Computed values

gaseous SbCl2 by PBE0-D3(BJ) → molecular dipole 2.43 D, HOMO eigenvalue -6.36 eV, computed HOMO-LUMO energy gap 3.00 eV, ZPVE 5.2 kJ mol⁻¹, standard-state entropy at 298 K 310 J/(mol K), calculated harmonic wavenumber of the strongest IR absorption band 361 cm⁻¹
gaseous Mo(SiH2Cl)Cl4 by ωB97X-D3(BJ) → μ_tot 2.89 D
gaseous Ca(acnac)2, acnac: 4-methylamino-3-penten-2-onato by PBE0-D3(BJ) → molecular dipole 2.31 D, HOMO eigenvalue -5.66 eV, computed HOMO-LUMO energy gap 4.86 eV, ZPVE 800.4 kJ mol⁻¹, standard-state entropy at 298 K 633 J/(mol K), calculated harmonic wavenumber of the strongest IR absorption band 1567 cm⁻¹
gaseous AlCl3(C2H4) by PBE0-D3(BJ) → molecular dipole 4.22 D, HOMO eigenvalue -8.82 eV, computed HOMO-LUMO energy gap 6.78 eV, ZPVE 153.5 kJ mol⁻¹, standard-state entropy at 298 K 400 J/(mol K), calculated harmonic wavenumber of the strongest IR absorption band 578 cm⁻¹
gaseous SiH2ClOOH by ωB97X-D3(BJ) → μ_tot 0.36 D
gaseous ZnH(SMe) by PBE0-D3(BJ) → molecular dipole 1.45 D, HOMO eigenvalue -6.70 eV, computed HOMO-LUMO energy gap 5.73 eV, ZPVE 118.8 kJ mol⁻¹, standard-state entropy at 298 K 312 J/(mol K), calculated harmonic wavenumber of the strongest IR absorption band 1978 cm⁻¹
isolated system of one neutral sulfur atom and one neutral scandium atom, sign convention: + for a positive Sc end, state: lowest found by scalar-relativistic r²SCAN → dipole moment function μ(R) at R = 1 Å 1.79 D, dipole moment function μ(R) at R = 1.1 Å 1.49 D, dipole moment function μ(R) at R = 1.2 Å -1.30 D, dipole moment function μ(R) at R = 1.3 Å 0.24 D, dipole moment function μ(R) at R = 1.4 Å 1.23 D, dipole moment function μ(R) at R = 1.5 Å 2.12 D
gaseous YCl2(SMe) by PBE0-D3(BJ) → molecular dipole 1.76 D, HOMO eigenvalue -7.25 eV, computed HOMO-LUMO energy gap 4.74 eV, ZPVE 106.5 kJ mol⁻¹, standard-state entropy at 298 K 403 J/(mol K), calculated harmonic wavenumber of the strongest IR absorption band 376 cm⁻¹
gaseous Rh(C2H4), name: (ethylene)rhodium by ωB97M-V without VV10//ωB97X-D3(BJ) → μ_tot 1.60 D
gaseous RhCl(cod), cod: 1,5-cyclooctadiene by PBE0-D3(BJ) → molecular dipole 5.31 D, HOMO eigenvalue -6.53 eV, computed HOMO-LUMO energy gap 4.46 eV, ZPVE 484.4 kJ mol⁻¹, standard-state entropy at 298 K 411 J/(mol K), calculated harmonic wavenumber of the strongest IR absorption band 3026 cm⁻¹
isolated system of one neutral beryllium atom and one neutral osmium atom, sign convention: + for a positive Os end, state: lowest found by scalar-relativistic r²SCAN → dipole moment function μ(R) at R = 1.6 Å 0.75 D, dipole moment function μ(R) at R = 1.8 Å 1.30 D
gaseous GeCp2 by PBE0-D3(BJ) → molecular dipole 0.10 D, HOMO eigenvalue -6.26 eV, computed HOMO-LUMO energy gap 5.78 eV, ZPVE 436.9 kJ mol⁻¹, standard-state entropy at 298 K 426 J/(mol K), calculated harmonic wavenumber of the strongest IR absorption band 813 cm⁻¹
gaseous Al(CH3CH(CH2)CH3)2(iPr-amd), iPr-amd: N,N'-diisopropylacetamidinate by PBE0-D3(BJ) → magnitude of the electric dipole moment, μ 3.75 D, energy of the highest occupied molecular orbital (HOMO) -6.25 eV, computed HOMO–LUMO energy gap 5.82 eV, zero-point vibrational energy 1280.1 kJ mol⁻¹, Sm° (T = 298 K) 709 J/(mol K)
gaseous [ZnH(OiPr)]2 by PBE0-D3(BJ) → molecular dipole 0.09 D, HOMO eigenvalue -7.60 eV, computed HOMO-LUMO energy gap 7.37 eV, ZPVE 550.4 kJ mol⁻¹, standard-state entropy at 298 K 525 J/(mol K), calculated harmonic wavenumber of the strongest IR absorption band 1166 cm⁻¹
isolated system of one neutral hydrogen atom and one neutral osmium atom, sign convention: + for a positive Os end, state: lowest found by scalar-relativistic r²SCAN → dipole moment function μ(R) at R = 0.7 Å 0.61 D, dipole moment function μ(R) at R = 0.8 Å 0.49 D, dipole moment function μ(R) at R = 0.9 Å 0.69 D, dipole moment function μ(R) at R = 1 Å 0.87 D, dipole moment function μ(R) at R = 1.1 Å 1.02 D, dipole moment function μ(R) at R = 1.2 Å 1.00 D
gaseous VO(OMe), name: methoxooxovanadium by ωB97M-V without VV10//ωB97X-D3(BJ) → μ_tot 3.06 D
gaseous SH(OiPr), name: hydrido(isopropoxo)sulfur by ωB97M-V without VV10//ωB97X-D3(BJ) → μ_tot 1.82 D
isolated system of one neutral zinc atom and one neutral technetium atom, sign convention: + for a positive Tc end, state: lowest found by scalar-relativistic r²SCAN → dipole moment function μ(R) at R = 0.3 Å -0.84 D, dipole moment function μ(R) at R = 0.35 Å 0.39 D, dipole moment function μ(R) at R = 0.4 Å 1.37 D, dipole moment function μ(R) at R = 0.45 Å 1.45 D, dipole moment function μ(R) at R = 0.5 Å 4.13 D, dipole moment function μ(R) at R = 0.6 Å 4.07 D
gaseous C2F5COF, name: pentafluoropropionyl fluoride by ωB97M-V without VV10//ωB97X-D3(BJ) → μ_tot 0.80 D, mean static electronic polarizability ⟨α⟩ 6.75 Å³
isolated system of one neutral argon atom and one neutral iodine atom, sign convention: + for a positive I end, state: lowest found by scalar-relativistic r²SCAN → dipole moment function μ(R) at R = 0.25 Å 2.14 D, dipole moment function μ(R) at R = 0.3 Å 1.06 D, dipole moment function μ(R) at R = 0.35 Å 1.89 D, dipole moment function μ(R) at R = 0.4 Å -4.02 D, dipole moment function μ(R) at R = 0.45 Å -4.23 D, dipole moment function μ(R) at R = 0.5 Å -4.32 D
gaseous VCl by PBE0-D3(BJ) → molecular dipole 4.40 D, HOMO eigenvalue -5.43 eV, computed HOMO-LUMO energy gap 3.07 eV, ZPVE 2.4 kJ mol⁻¹, standard-state entropy at 298 K 255 J/(mol K), calculated harmonic wavenumber of the strongest IR absorption band 396 cm⁻¹
gaseous In(NCO), name: (isocyanato)indium by ωB97M-V without VV10//ωB97X-D3(BJ) → μ_tot 4.51 D
gaseous SiH3(iPr-amd), name: (N,N'-diisopropylacetamidinato)silane by ωB97M-V without VV10//ωB97X-D3(BJ) → μ_tot 3.14 D
gaseous Ni(CO)2(NH3), name: amminedicarbonylnickel by ωB97M-V without VV10//ωB97X-D3(BJ) → μ_tot 5.58 D
gaseous SeF, name: selenium monofluoride by ωB97M-V without VV10//ωB97X-D3(BJ) → μ_tot 1.53 D
gaseous AlCl3(PH3), name: trichloro(phosphine)aluminium by ωB97M-V without VV10//ωB97X-D3(BJ) → μ_tot 5.50 D
gaseous MoO(OH)4 by PBE0-D3(BJ) → molecular dipole 3.22 D, HOMO eigenvalue -8.95 eV, computed HOMO-LUMO energy gap 5.56 eV, ZPVE 153.6 kJ mol⁻¹, standard-state entropy at 298 K 378 J/(mol K), calculated harmonic wavenumber of the strongest IR absorption band 674 cm⁻¹
an isolated pair of neutral Ne and Zr atoms, lowest electronic state found, positive if the Zr end is positive by scalar-relativistic r²SCAN → dipole moment function μ(R) at R = 0.5 Å 3.13 D, dipole moment function μ(R) at R = 0.6 Å 0.16 D, dipole moment function μ(R) at R = 0.7 Å 1.10 D, dipole moment function μ(R) at R = 0.8 Å 0.44 D, dipole moment function μ(R) at R = 0.9 Å -0.04 D, dipole moment function μ(R) at R = 1 Å -0.73 D
gaseous AsH2Br, name: bromoarsine by ωB97M-V without VV10//ωB97X-D3(BJ) → μ_tot 1.89 D
gaseous Ga2(C6H12NO)2(Me)4 (C6H12NO has SMILES CC([O-])=NC(C)(C)C), from the crystal with space group P-1, hypothetical packing copied from the Al analogue by rev-vdW-DF2 (remark: a free molecule has an imaginary mode) → total dipole moment μ_tot 0.45 D, Ga-N bond length (avg.) 2.160 angstrom, Ga-O bond length (avg.) 2.230 angstrom, Ga-C bond length (avg.) 1.966 angstrom
gaseous TiCl3(OSiMe3) by PBE0-D3(BJ) → molecular dipole 3.93 D, HOMO eigenvalue -8.79 eV, computed HOMO-LUMO energy gap 5.93 eV, ZPVE 314.4 kJ mol⁻¹, standard-state entropy at 298 K 536 J/(mol K), calculated harmonic wavenumber of the strongest IR absorption band 1007 cm⁻¹
an isolated pair of neutral P and Cr atoms, lowest electronic state found, positive if the Cr end is positive by scalar-relativistic r²SCAN → dipole moment function μ(R) at R = 1.8 Å 3.24 D, dipole moment function μ(R) at R = 2 Å 3.73 D